DFT results

1. Ge (germanium), Ag_i center, optimal growth conditions for doping, Ag at 0 eV on a chemical-potential scale where the pure element is 0: r2SCAN with HSE06 band edges + a hydrogenic model with r2SCAN's band mass (remark: an unsure finite-size correction; a lower state may be missing; not checked against measurements) defect formation energy at the valence band maximum (q = 0) 2.82 eV
2. 4H-silicon carbide, N_C-O_i complex, 4H polytype, charge 0, spin 1/2, on the quasi-cubic site of C, about Cs symmetry, nucleus: C with 4 Si at 1.88 to 1.90 Å, 3.57 Å from the atom with the most spin: DFT-HSE06 (remark: this charge is never the stable one) A_iso(¹³C) 20.6 MHz, anisotropic ¹³C HFC A_aniso (A∥ = A_iso + 2A_aniso) 0.16 MHz, spin density integrated over the atom's Voronoi cell 0.004 electrons, s-projected spin magnetization within the atom's PAW sphere 0.003 electrons
3. the gas-phase reaction Hf(NEtMe)4 + H2S → Hf(NEtMe)3(SH) + HNEtMe: PBE0-D3(BJ) (remark: not checked against measurements; the barrier from the reactants' complex may be much higher) single-step enthalpy of the transition state relative to separated reactants at 298 K -8.8 kJ/mol, S(TS) − ΣS(separated reactants) at 298 K and 1 bar, one step -162 J/(mol K)
4. bare Mo(110), reaction SiH2(NEt2)2 → C8H21N2Si* + H* (by C-H scission; SiH2(NEt2)2 = bis(diethylamino)silane) at a full inhibitor layer of (dimethylamino)trimethylsilane (bound by SiMe3(NMe2) → SiC5H14N* + ½ H2; 2.0 per nm²), 1.54 nm² cell, gas at 10 Pa: transition-state theory on optB88-vdW//r2SCAN+rVV10 (remark: not checked against measurements; assumes that the H is carried off; the inhibitors move aside, over an unknown barrier; with estimated vibrations) log10 of the site-normalised net rate (s⁻¹) at 150 °C, parallel reactions not considered -6.2, log10 of the site-normalised net rate (s⁻¹) at 250 °C, parallel reactions not considered -5.6, log10 of the site-normalised net rate (s⁻¹) at 350 °C, parallel reactions not considered -5.2
5. formation of CH* and OH* from CHOH* on (10-11)-oriented hexagonal MoSi2 with a terminating Si layer: harmonic transition-state theory on optB88-vdW//rev-vdW-DF2 (remark: the same calculation in rev-vdW-DF2 missed its lab check on barriers) lg(k_fwd/s⁻¹) at 200 °C 9.9, lg(k_fwd/s⁻¹) at 300 °C 10.4, lg(k_fwd/s⁻¹) at 400 °C 10.8, log10 of the backward rate constant in site⁻¹ s⁻¹ at 300 °C and unit coverages -3.2
6. β-silicon nitride (P63/m), V_Si center, net spin moment: 1 μB for charge -1, 0 μB for charge -2: HISS (remark: from an extrapolated curve; such barriers missed their lab check, and real ones can be far lower) classical activation energy for hole capture at charge -2, from the CC diagram 0.48 eV
7. polar orthorhombic hafnium oxide (Pca21), W_Hf center, most favourable atomic arrangement for each defect charge: DD-r2SCAN (remark: the supercell may bias an open shell's anisotropy; not checked against measurements) minimum principal component of the elastic dipole tensor for q = 0 (positive = expansive) -4.0 eV, second-largest principal component of the elastic dipole tensor for charge state 0 (positive if the defect expands the lattice) -3.0 eV, maximum eigenvalue of the elastic dipole tensor P_ij for q = 0 (positive = expansive) -2.8 eV
8. amorphous InGaZnO_x (In/Ga/Zn molar ratio 3/1/2), O atom (of a hydroxyl; neighbours Ga at 1.91 Å (which has 4 O), Zn at 1.92 Å (4 O); H at 0.988 Å; 0.99 Å from the defect) at interstitial H (charge +1; as a hydroxyl; nearest metals Zn at 2.2 Å, Ga at 2.5 Å, Ga at 2.8 Å, Zn at 2.8 Å and In at 3.0 Å), smeared by 1 eV, energy axis anchored to the peak position measured for ZnO: r2SCAN with a full core hole (remark: not checked against measurements; a learned potential made the glass) O K-edge XANES peak cross-section (only peak) 1.53 Mb
9. hydroxylated anatase TiO2(001) with 4.7 μ1-OH per nm², etch step *Ti + *OH + HF(g) + H2O(g) → *Ti-F + H2O(g) + H2O(g) (HF turning OH into H2O, with H2O as the proton's relay), 1.28 nm^2 surface supercell: transition-state theory on rev-vdW-DF2//r2SCAN+rVV10 (remark: not checked against measurements; the products lie above the transition state) log10 k_ads→TS (s⁻¹) at 25 °C, adsorbed state as reactant 2.1, log10 k_ads→TS (s⁻¹) at 250 °C, adsorbed state as reactant 6.5, log10 k_ads→TS (s⁻¹) at 600 °C, adsorbed state as reactant 8.8
10. perovskite SrTiO3 with 1 Ti replaced by Hf in a supercell of 4 formula units, (111) film at +2% biaxial strain, space group P1, pseudocubic axes a ≤ b ≤ c, single domain at 0 K and fixed strain: r2SCAN+rVV10 with PBEsol's Born charges and ε∞ (remark: this method missed its lab check; for one orientation of the dopants; the cell is polar, so this may be a frozen ferroelectric's response; omits the quantum motion that keeps real SrTiO3 non-polar) smallest eigenvalue of the static dielectric tensor 42.0, principal static dielectric constant ε_2 (ε_1 ≤ ε_2 ≤ ε_3) 64.7, largest principal static dielectric constant 77.0
11. the intermediate in the aqueous cleavage of the Zn-O bond of Zn(OH)(H2O)2-OZn(OH)(H2O)2 (a cluster model of an oxide of In, Ga, Zn or Sn, such as IGZO or ITO) by Cl⁻, 3 further explicit waters, etchant at 1 mol/L, a path on which the metal first binds the new group; at this point: with the bond whole and a new group other than water on the metal: ωB97M-V/SMD//B3LYP-D4 Wiberg bond index of the Zn–O bond to the leaving group 0.14, charge of the central Zn in Knizia's intrinsic atomic orbital scheme 1.50 e, q_IAO(leaving O) -1.11 e, bond order (Wiberg) of the new Zn–Cl linkage 0.23
12. a-InGaO (In:Ga = 1:1), Ga atom (bonded to 4 O; to 5 O without the defect; 2.32 Å from the defect) at an O vacancy (charge +2; the missing O was bonded to 1 In and 3 Ga; nearest metals In at 2.0 Å, Ga at 2.3 Å, Ga at 2.5 Å, Ga at 2.6 Å and Ga at 2.9 Å): LAK on r2SCAN geometries (remark: such values missed their lab check; a learned potential made the glass) ⁷¹Ga quadrupole coupling C_Q (eQV_zz/h) -11.4 MHz
13. gas-phase dissociative ionization e⁻ + RuEt(CO)2 → Ru(CO)2⁺ + C2H5 + 2 e⁻: r2SCAN-D4//ωB97X-D3(BJ) (remark: not checked against measurements) thermochemical threshold E_th(0 K) 10.05 eV
14. gas-phase ligand exchange MoH2Cp2 + SiH2I2 → MoHCp2I + SiH3I: transition-state theory with Eckart tunneling on ωB97M-V//ωB97X-D3(BJ) (remark: not checked against measurements; part of the path wasn't followed, so the barrier may be higher) log10 k_HPL at 100 °C (k in cm³/molecule/s) -28.0, log10 k_HPL at 200 °C (k in cm³/molecule/s) -25.3, log10 k_HPL at 300 °C (k in cm³/molecule/s) -23.5, log10 k_HPL at 400 °C (k in cm³/molecule/s) -22.2
15. Ga2O3 (amorphous), O atom (neighbours Ga at 1.86 Å (which has 4 O), Ga at 1.95 Å (5 O), Ga at 2.15 Å (5 O); 2.62 Å from the defect) at an O vacancy holding one H (charge 0; as H on metal; the missing O was bonded to 3 Ga; nearest metals Ga at 1.2 Å, Ga at 1.8 Å, Ga at 2.5 Å, Ga at 3.1 Å and Ga at 3.2 Å): DFT-r2SCAN (remark: not checked against measurements; a learned potential made the glass; this form is never the stable one in HSE06) A_iso(¹⁷O) -48.1 MHz, smallest-magnitude ¹⁷O A-tensor principal component -33.3 MHz, principal value of A(¹⁷O) with the second-largest magnitude -33.7 MHz, largest-magnitude principal component of the oxygen-17 hyperfine interaction -77.4 MHz
16. AlEt3 adsorbed on bare TiN(111), ending in Ti, not dissociated, surface concentration 1.08E14 cm-2: r2SCAN+rVV10 (remark: the program warned about an electronic state; the slab's magnetism is unchecked; the slab's magnetism is probably much exaggerated; at best metastable, as a reacted form is lower in r2SCAN+rVV10) minimum Al-Ti distance between adsorbate Al and surface Ti 2.67 Å, minimum C-Ti distance between adsorbate C and surface Ti 2.42 Å, minimum H-Ti distance between adsorbate H and surface Ti 1.96 Å, largest change in aluminum-carbon bond length on adsorption 0.165 Å, largest change in carbon-hydrogen bond length on adsorption 0.145 Å, largest change in C-C bond length on adsorption 0.015 Å
17. initially bare CoSi2(111), ending in a Si-Co-Si trilayer, after adsorbing 3.6 F per nm², 1.10 nm^2 surface supercell: r2SCAN+rVV10 ⟨q_Bader⟩, added F, CN_Si = 1 -0.87 e, average F–Si bond length of added F bonded to 1 Si 1.603 Å
18. splitting of a free Re(O)H molecule into neutral ReO and H fragments: B2GP-PLYP-D3(BJ)//ωB97X-D3(BJ) (remark: not checked against measurements; a ground state's spin is unsure; lacks the spin-orbit correction) ΔE_diss(0 K) 3.10 eV
19. gas-phase reaction NiCl2(AsH3) → NiCl2 + AsH3: r2SCAN-D4//PBE0-D3(BJ) (remark: this method missed its lab check) bond-breaking enthalpy at 298 K 64.6 kJ/mol
20. the aqueous oxidation of the Ge-Si bond of GeH2(OH)-SiH3 (a cluster model of SiGe) by peracetic acid, 3 further explicit waters, etchant at 1 mol/L, multistep oxidation: LC-ωPBE-D3(BJ)/SMD//B3LYP-D4 (remark: this method missed its lab check; ωB97M-V's barriers for Ge and SiGe are far above those from measured etch rates) Gibbs free energy barrier at 25 °C (largest rise from the reactants or any preceding minimum) 101.7 kJ/mol, log10 k (Eyring, per bond, k in s⁻¹, 25 °C, 1 M etchant) -5.0
21. B20 ruthenium monosilicide, H_i center, Δμ_i = 0 for all elements, relative to the elemental phases: rev-vdW-DF2 with HSE06 band edges (remark: an unsure finite-size correction; not checked against measurements) formation energy for E_F in the middle of the band gap 0.75 eV, preferred defect charge q with the electron chemical potential at mid-gap 1 e
22. splitting of CHCHCHCC* into CHCHCC* and CH* on the Al3Ta(110) surface with aluminum as the outermost layer: harmonic transition-state theory on rev-vdW-DF2 (remark: this method missed its lab check on barriers) lg(k_fwd/s⁻¹) at 200 °C -4.3, lg(k_fwd/s⁻¹) at 300 °C -1.3, lg(k_fwd/s⁻¹) at 400 °C 0.8, log10 of the backward rate constant in site⁻¹ s⁻¹ at 300 °C and unit coverages 1.8
23. amorphous Si40C44H60 (SiC:H, [H] = 42 at.%), reaction Si-C + HF → Si-F + H-C of one molecule with one Si-C bond, at one 1.91 Å bond picked for a low product, with the attacked Si bonded to 1 H and 3 C, and the leaving C to 1 H and 3 Si at angles of 101°, 103° and 131° to the bond: rev-vdW-DF2 on r2SCAN+rVV10 geometries (remark: the same calculation in r2SCAN+rVV10 missed its lab check on reaction energies; the glass is a bond-switching model) reaction energy relative to the gas-phase molecule and the pristine glass (negative = exothermic) -1.90 eV
24. gaseous Sn(vinyl)⁻, triplet, anion of: vinyltin: ωB97M-V//ωB97X-D3(BJ) (remark: the singlet is spin-contaminated, so the true gap is probably about twice this) singlet–triplet electronic energy gap (E_S − E_T) 0.17 eV